1. Y₃AuAl₃Si₂ (No. 157): TM density of states within about 0.4 eV of the Fermi energy 0.447 states/eV per atom
2. MgVO₃ (No. 63), (110) face, film 4.7 angstroms in thickness: DFT (r2SCAN) E_surf 1.29 J m⁻²
3. ScTaFe₄ (No. 216), neutral C interstitial (Cᵢ), calculated in a cell of 24 atoms: DFT (PBEsol) density of states within about 0.4 eV of the Fermi energy 0.990 states/eV per atom, spin polarisation near the Fermi level -8.85 %, net spin magnetisation per cell 20.76 μ_B, highest spin magnetic moment among all atomic sites 1.717 μ_B
4. HfTiMoNi, slab cut parallel to the (110) plane, thickness ≈ 9 Å, Pt substituted for the outermost Ni: HISS work function 4.59 eV
5. Hf₃ZrO₈ (No. 121), neutral Hf vacancy (V_Hf) (site 1 of 2), 24-site supercell, all Δμ = 0 relative to the elemental phases: r2SCAN+rVV10 (remark: doubtful: it includes the strain energy of another functional's geometry) defect formation energy 17.25 eV
6. CoAlSi (No. 11), Pd substituting for Co (Pd_Co), 1 in every 12 substituted: SOGGA11 density of states within about 0.4 eV of the Fermi energy 0.464 states/eV per atom
7. BaPb₄Se₅ (No. 71): DFT (r2SCAN) average volume per atom 30.9 A^3/atom
8. Ga₂AlB₂P₅ (No. 8), (010) face, film 3.5 angstroms in thickness: hybrid DFT (HSE06) average nearest-neighbor distance 2.008 Å, vertical distance between the film's topmost and bottommost nuclei 2.505 Å, smallest interatomic separation 1.864 Å
9. Mn2CrGeN (I4/mcm): DFT (PBEsol) (remark: doubtful) K_0 228 GPa
10. Hf₂SnS₄Se₂ (No. 8), neutral Hf vacancy (V_Hf) (site 2 of 2), 27-site supercell, all Δμ = 0 relative to the elemental phases: r2SCAN+rVV10 (remark: doubtful: it includes the strain energy of another functional's geometry) defect formation energy 7.14 eV
11. In₄Ga₃Sb₇ (No. 119), neutral In vacancy (V_In) (site 2 of 2), calculated in a cell of 28 atoms: hybrid DFT (HSE06) calculated highest occupied to lowest unoccupied eigenvalue gap 0.000 eV
12. δ-WN (P-6m2), La substituting for W, 1 in 18: DFT (r2SCAN) density of states within about 0.4 eV of the Fermi energy 0.247 states/eV per atom
13. wurtzite-stannite Ag₂HgSnSe₄, vanadium substituting for Sn, 1 in every 4 substituted: hybrid DFT (HSE06) calculated widest band gap in the vicinity of the Fermi level 0.962 eV, calculated highest occupied to lowest unoccupied eigenvalue gap 0.962 eV, net spin magnetisation per cell 0.998 μ_B, highest spin magnetic moment among all atomic sites 1.217 μ_B
14. Hf₄N₅ (No. 87), neutral Hf vacancy (V_Hf), calculated in a cell of 36 atoms: hybrid DFT (HSE06) density of states within about 0.4 eV of the Fermi energy 0.000 states/eV per atom
15. TiMoN (No. 109), (110) face, film 7.4 angstroms in thickness: WC density of states within about 0.2 eV of the Fermi energy 0.855 states/eV per atom
16. Mn2Ga2Ge (P-3m1), neutral Ge interstitial, 30-atom cell: HISS density of states within about 0.4 eV of the Fermi energy 0.343 states/eV per atom, spin polarisation near the Fermi level -19.63 %, net spin magnetisation per cell 42.09 μ_B, highest spin magnetic moment among all atomic sites 4.022 μ_B
17. Hf₅Ga₂N₃ (No. 166), neutral Ga vacancy (V_Ga), 40-site supercell, all Δμ = 0 relative to the elemental phases: DFT (r2SCAN) defect formation energy 2.96 eV
18. V₂Mo₂Al₃ (No. 166), neutral Mo-on-Al antisite defect (Mo_Al) (14-fold site), 28-site supercell, all Δμ = 0 relative to the elemental phases: DFT (PBEsol) defect formation energy 0.44 eV
19. TaCo₂Al₅ (No. 139), (100) face, film 7.8 angstroms in thickness: DFT (PBEsol) work function 4.64 eV
20. MgZnS2 (Cm): DFT (r2SCAN) calculated bandgap energy 3.32 eV
21. YCu₂As₂ (No. 164): r2SCAN-L (remark: doubtful: it includes the strain energy of another functional's geometry) ΔE_f -0.67 eV per atom
22. Ba₂Mg₆In (No. 12): r2SCAN+SOC density of states within about 0.4 eV of the Fermi energy 0.572 states/eV per atom
23. PtTeSe₄, neutral Pt-on-Se antisite defect (Pt_Se) (next to 2 Pt and 1 Te) in a sheet, calculated in a cell of 36 atoms: DFT (PBEsol) (remark: doubtful) conduction band minimum below the vacuum level 4.58 eV
24. Zr₃In, slab cut parallel to the (0001) plane, thickness ≈ 10 Å, Pb substituted for the outermost In: hybrid DFT (HSE06) calculated bandgap energy 0.00 eV
25. Mg₅Rh₆Cu (No. 71): r2SCAN+SOC calculated bandgap energy 0.00 eV
26. Si₅CGe₄ (No. 8), (010) face, film 5.6 angstroms in thickness: hybrid DFT (HSE06) (remark: doubtful: it includes the strain energy of another functional's geometry) E_surf 1.26 J m⁻²
27. Sn₃Ge₃S₄Se₈, atomically thin sheet: r2SCAN+D3(BJ) ionization energy 6.10 eV
28. BaNb₇O₉ (No. 123), Cd substituting for Nb (Cd_Nb) (site 3 of 3), with 14.3% cadmium: r2SCAN+SOC density of states within about 0.4 eV of the Fermi energy 0.291 states/eV per atom
29. Ga2Te2BrI (Cm), neutral Br vacancy, 36-atom cell: v2-sregTM calculated widest band gap in the vicinity of the Fermi level 0.588 eV, calculated highest occupied to lowest unoccupied eigenvalue gap 0.588 eV
30. In₅P₂Sb₃ (No. 71), (010) face, film 11.5 angstroms in thickness: DFT (PBEsol) E_surf 0.29 J m⁻²
31. V₂MnBr₆ (No. 12): HSE12 (remark: not the ground state) calculated bandgap energy 4.22 eV
32. ZrPd₅Ag₂ (No. 139), (100) face, film 6.0 angstroms in thickness: hybrid DFT (HSE06) (remark: doubtful: it includes the strain energy of another functional's geometry) E_surf 1.50 J m⁻²